Calculated properties

Cu (111), bare, (cyclopentadienyl)tris(dimethylamido)hafnium adsorbed on a full inhibitor layer of 1-hexyne (bound by BuCCH → C6H9* + ½ H2; 6.1 per nm²), surface cell area 1.48 nm², p = 10 Pa; transition-state theory on rev-vdW-DF2//r2SCAN+rVV10 (remark: not checked against measurements; with estimated vibrations); log10 of the fractional coverage of physisorbed or chemisorbed intact molecules in equilibrium with the gas at 250 °C, not counting reactions: -12.0
4H-SiC in P6<sub>3</sub>mc, #186, C<sub>Si</sub>–C<sub>i</sub> pair, 4H polytype, charge +2, Cs symmetry, local vibrational mode: the 3rd highest of 5; r²SCAN; Δω<sub>harm</sub> (¹²C→¹³C at both defect C atoms): -24.5 1/cm
N<sub>2</sub> on clean Co(0001), not dissociated, surface concentration 1.19E14 cm-2; r2SCAN+rVV10; adsorbate net charge from Bader analysis: -0.24 e; Φ(with adsorbate) − Φ(without adsorbate): -0.02 eV; absolute Hirshfeld spin moment of the adsorbate: 0.12 μB
GaP in F-43m, #216, P-site As impurity at the Lomer edge dislocation with Ga core, Burgers vector 1/2⟨110⟩, line along ⟨110⟩, glide plane (001), core structure: 5/7 ring, one defect per 15.4 Å of line; HSE06 on r2SCAN geometries (remark: the same calculation in r2SCAN missed its lab check in Si; the crystal between the cell's cores is strongly sheared); defect–dislocation binding energy at E<sub>F</sub> = E<sub>V</sub> + 0.5 eV, positive for attraction: 0.40 eV; defect–dislocation binding energy at E<sub>F</sub> = E<sub>V</sub> + 1.59 eV, positive for attraction: 0.40 eV
ferroelectric orthorhombic (Pca2_1) HfO<sub>2</sub> with 3.12% uncompensated oxygen vacancies (per O site), (111) film at -2% biaxial strain, Hf32O62 cell, uniform polarization reversal with oxygen crossing the cation planes, through Pbcm; GGA-PBEsol (remark: not checked against measurements); transition-state energy for polarization switching, relative to the initial polar state: 132.3 meV per formula unit; energy of the polarization-reversed state with respect to the starting state, for a fixed dopant arrangement: 0.0 meV per formula unit; spontaneous polarisation along c, taken as half the switched charge: 64.5 μC/cm²
NiSi in Pnma, off-center H on Ni's site; RPBE + defect scattering theory (remark: not checked against measurements); Δρ<sub>0</sub>,avg/c in the dilute limit: 14.0 μΩ cm per at.%
amorphous Si3N4 with 4.3 NH2 and 4.3 NH per nm², reaction Mo(CO)6 → MoC6O6(NH2)* (in which the surface's Si-N bond parts, with what it took from the surface in brackets) at a full inhibitor layer of butanoic acid (bound by nPrCOOH + NH2* → C4H7O2* + NH3; 4.3 per nm²), 1.16 nm² cell; ωB97M-V//r2SCAN+rVV10 (remark: not checked against measurements; an unconfirmed saddle; its edge-sharing tetrahedra may be unusually reactive; one patch of a glass that a learned potential made; the slab has a lower form); apparent activation energy relative to the separated reactants: 1.96 eV; activation barrier from the adsorbed state: 2.54 eV; change in transition-state energy on inhibition, inhibited minus uninhibited, most favourable site on each surface: 0.79 eV
elementary step SiI<sub>2</sub>OH* + * → SiIOH* + I* on Mo<sub>3</sub>Si(110) with Si termination; optB88-vdW//rev-vdW-DF2 (remark: not checked against measurements); reaction energy with each species adsorbed separately: 0.12 eV